First-principles data

r2SCAN meta-GGA run on Al3B (space group R-3m) finished: D_calc = 2.83 g cm⁻³, energy relative to competing phases = 43 meV/atom, cohesive energy = 4.22 eV/atom, Fermi-level density of states = 0.24 per eV per atom
r2SCAN meta-GGA run on Sr3Nb2CS4 (space group Pm) finished: D_calc = 4.34 g cm⁻³, energy relative to competing phases = 118 meV/atom, cohesive energy = 5.51 eV/atom, Fermi-level density of states = 0.19 per eV per atom
r2SCAN meta-GGA run on NiVC (space group P-1) finished: D_calc = 7.06 g cm⁻³, energy relative to competing phases = 76 meV/atom, cohesive energy = 5.97 eV/atom, Fermi-level density of states = 0.73 per eV per atom
r²SCAN+U run on Mn2ZnNa9O3F9 (space group R3m) finished: D_calc = 3.36 g cm⁻³, energy relative to competing phases = 23 meV/atom
r²SCAN+rVV10 run on CoMg2Se3 (space group Cm) finished: D_calc = 4.66 g cm⁻³, energy relative to competing phases = 30 meV/atom, cohesive energy = 3.84 eV/atom, Fermi-level density of states = 0.05 per eV per atom
r2SCAN meta-GGA run on IrCo (space group P4/mmm) finished: D_calc = 16.51 g cm⁻³, energy relative to competing phases = 67 meV/atom, cohesive energy = 5.86 eV/atom, Fermi-level density of states = 0.96 per eV per atom
r2SCAN meta-GGA run on B5C36N5 (space group Cm) finished: D_calc = 2.18 g cm⁻³, energy relative to competing phases = 33 meV/atom, cohesive energy = 7.42 eV/atom, Fermi-level density of states = 0.03 per eV per atom
r²SCAN+rVV10 run on PbCa2Te3 (space group I4/mmm) finished: D_calc = 5.64 g cm⁻³, energy relative to competing phases = 11 meV/atom, cohesive energy = 3.94 eV/atom